Within r2SCAN, TiTaSb(001) in I4/mmm, tetragonal is found to have a specific surface energy of 0.8 J/m^2.

MoGa12 in Im-3m, cubic was studied in r2SCAN, where its mean atomic volume equals 18 Å^3/atom.

Ag2CdGeTe4 in Pc, monoclinic (temperature: 300, mass of: Te, mass: 32.1) was studied in Boltzmann equation in r²SCAN, with Te's mass set to 32.1, where its off-diagonal share of the phonon thermal conductivity at 300 K from r2SCAN Boltzmann transport with one atomic species assigned a different mass equals 9.48 %, its four-phonon contribution to the total scattering rate of heat-carrying phonons at 300 K with one element's mass modified (BTE, r2SCAN) equals 23.5 %, its mean free path Λ_50 at which the normalized cumulative κ_lat reaches 0.5 (r²SCAN BTE, one element's mass modified, T = 300 K) equals 94.6 nm, its BTE-calculated LTC along the a axis at 300 K using r2SCAN with one element assigned a different mass equals 0.96 W/(m K), its r2SCAN lattice thermal conductivity κ_lat in the b direction at 300 K from the Boltzmann transport equation with one element's mass altered equals 0.86 W/(m K) and its c-axis lattice thermal conductivity at 300 K from the Boltzmann transport equation in r2SCAN with the atomic mass of one element altered equals 0.95 W/(m K).

When FeSbSe (P21/c) is measured, the density is 7.65 g/cm³ (arsenopyrite type, 298 K, X-ray density). Within r²SCAN+rVV10, FeSbSe in P21/c, monoclinic is found to have a theoretical density of 7.99 g/cm³, an energy relative to competing phases of 81 meV/atom and a cohesive energy (E_coh) of 3.65 eV atom⁻¹.

Measurements on InSe (R3m) find a density of 5.59 g/cm³ (rhombohedral). γ-InSe in R3m, rhombohedral was studied in r²SCAN+rVV10, where its theoretical density equals 5.47 g/cm³, its energy relative to competing phases equals -42 meV/atom and its cohesive energy (E_coh) equals 3.33 eV atom⁻¹.

Within r²SCAN+rVV10, ZnIn2GeN4 in I-42m, tetragonal is found to have a lattice contribution to the thermal conductivity at 300 K, maximized over direction (Boltzmann equation, r2SCAN functional) of 41.93 W/(m K).

Zn2TaN3 in Cmc21 was studied in a fit to the RPA's screening (on r²SCAN's bands), where its screening wavenumber equals 1.39 Å⁻¹.

Within r²SCANh, Sr2Ti6O11N2 in C2/m, monoclinic is found to have a mean atomic volume of 12 Å^3/atom.